crystal	symmetry	method	longitudinal speed of sound in a polycrystal [km/s]	transverse speed of sound in a polycrystal [km/s]	elastic Debye temperature [K]
ordered Ga0.6Al0.4As0.2Sb0.8	Cm	DFT-PBEsol	4.445	2.535	277.8